Formula & Space group & System & Method & Remark & Result \\
\hline
ordered SnS$_{0.5}$Se$_{1.5}$ & C2/m, no. 12 & -1% biaxial strain in the (100) plane & PBE+D3(BJ) & - & elastic strain energy 1.870 meV per atom; average in-plane stress (tensile positive) -1.227 GPa \\
CdHgBeTe$_{3}$ & P3m1, no. 156 & -0.75% uniaxial strain along [1-100] & MACE-MPA-0 (machine-learned potential) & - & elastic strain energy 0.215 meV per atom; axial stress under uniaxial loading (tensile positive) -0.286 GPa \\
HgClI & P$\bar{4}$m2, no. 115 & +1.5% shear strain between [100] and [001] & PET-OMat-S+D3(BJ) (machine-learned potential) & - & elastic strain energy 0.003 meV per atom; shear stress component 0.014 GPa \\
ordered ZnS$_{0.4}$Se$_{0.4}$Te$_{0.2}$ & I$\bar{4}$m2, no. 119 & +3% uniaxial strain along [001] & Stillinger-Weber (force field) & - & elastic strain energy 3.991 meV per atom; axial stress under uniaxial loading (tensile positive) 1.861 GPa \\
Cd2ZnS2Se & P3m1 & +2.25% shear strain between [0001] and [1-100] & PET-OMat-S (machine-learned potential) & - & elastic strain energy 0.694 meV per atom; shear stress component 0.393 GPa \\
TiTaAl$_{6}$ & Cmmm, no. 65 & -2% biaxial strain in the (001) plane & PET-MAD-S 1.6 (machine-learned potential) & - & elastic strain energy 11.67 meV per atom; average in-plane stress (tensile positive) -6.355 GPa \\
tetragonal perovskite PbTiO$_{3}$ & - & +0.75% uniaxial strain along [110] & SevenNet-0 (machine-learned potential) & - & elastic strain energy 0.378 meV per atom; axial stress under uniaxial loading (tensile positive) 1.135 GPa \\
MnFeNi & Cm, no. 8 & -0.75% uniaxial strain along [010] & MEAM (force field) & - & elastic strain energy 0.356 meV per atom; axial stress under uniaxial loading (tensile positive) -1.332 GPa \\
δ-MoN & P6$_{3}$mc, no. 186 & -3% uniaxial strain along [0001], other dimensions held & r2SCAN & - & elastic strain energy 22.69 meV per atom; axial stress under uniaxial loading (tensile positive) -24.17 GPa \\
BiSi$_{2}$NbO$_{8}$ & I$\bar{4}$m2, no. 119 & +2.25% uniaxial strain along [001] & PET-OMat-S (machine-learned potential) & - & elastic strain energy 6.061 meV per atom; axial stress under uniaxial loading (tensile positive) 7.137 GPa \\
zincblende InBi & - & +3% biaxial strain in the (110) plane & PET-OMat-S (machine-learned potential) & - & elastic strain energy 11.35 meV per atom; average in-plane stress (tensile positive) 1.525 GPa \\
Cs$_{2}$SnBr$_{3}$I$_{3}$ & R3m, no. 160 & +2% biaxial strain in the (11-20) plane, other dimensions held & PET-MAD-S 1.6 (machine-learned potential) & - & elastic strain energy 1.966 meV per atom; average in-plane stress (tensile positive) 0.421 GPa \\
Pt$_{3}$Pb$_{2}$TeS & R3m, no. 160 & -1.5% uniaxial strain along [0001] & PET-OMAD-S (machine-learned potential) & doubtful: it relaxed to a cell whose proportions differ from the given one's by over 8% & elastic strain energy 0.598 meV per atom; axial stress under uniaxial loading (tensile positive) -0.571 GPa \\
Sr$_{3}$ZrTi$_{2}$O$_{9}$ & P4/mmm, no. 123 & +3% biaxial strain in the (001) plane & PET-OMAD-S (machine-learned potential) & - & elastic strain energy 24.11 meV per atom; average in-plane stress (tensile positive) 9.628 GPa \\
Cu$_{2}$CdSnO$_{4}$ & C2/m, no. 12 & -2% biaxial strain in the (001) plane & MACE-MPA-0+D3(BJ) (machine-learned potential) & - & elastic strain energy 7.251 meV per atom; average in-plane stress (tensile positive) -4.037 GPa \\
SiGe & Cm & +1.2% uniaxial strain along [010] & Tersoff (force field) & - & elastic strain energy 1.389 meV per atom; axial stress under uniaxial loading (tensile positive) 1.742 GPa \\
ordered Cd$_{0.5}$Hg$_{0.5}$Te & Pmc2$_{1}$, no. 26 & +3.6% uniaxial strain along [100] & PBEsol & - & elastic strain energy 4.811 meV per atom; axial stress under uniaxial loading (tensile positive) 1.279 GPa \\
Pd2GeSi & P21/m & -1.2% biaxial strain in the (001) plane & PET-OMat-S (machine-learned potential) & - & elastic strain energy 2.324 meV per atom; average in-plane stress (tensile positive) -1.987 GPa \\
SnSi$_{6}$C$_{7}$ & R3m, no. 160 & -1.2% uniaxial strain along [0001] & PET-MAD-S 1.6+D3(BJ) (machine-learned potential) & - & elastic strain energy 2.426 meV per atom; axial stress under uniaxial loading (tensile positive) -5.867 GPa \\
RuFeTe4 & P2/m & under uniaxial strain of +2% in the [010] direction & MACE-MPA-0 (machine-learned potential) & - & elastic strain energy 4.254 meV per atom; axial stress under uniaxial loading (tensile positive) 3.066 GPa \\
CsRbFCl & P4mm, no. 99 & +1% uniaxial strain along [110] & SevenNet-l3i5 (machine-learned potential) & - & elastic strain energy 0.286 meV per atom; axial stress under uniaxial loading (tensile positive) 0.254 GPa \\
cubic NbC & - & -2.4% biaxial strain in the (001) plane, other dimensions held & MEAM (force field) & - & elastic strain energy 36.47 meV per atom; average in-plane stress (tensile positive) -21.96 GPa \\
WS$_{2}$ & - & atomically thin sheet, +0.5% uniaxial strain in its plane, at right angles to a shortest lattice vector & r2SCAN & - & elastic strain energy 0.301 meV per atom; 2D uniaxial stress σ (positive in tension) 0.731 N/m \\
Au$_{2}$ZnSnTe$_{4}$ & I$\bar{4}$2m, no. 121 & +1.12% shear strain between [110] and [001] & PBEsol+D3 & doubtful: it includes the strain energy of another functional's geometry & elastic strain energy 0.195 meV per atom \\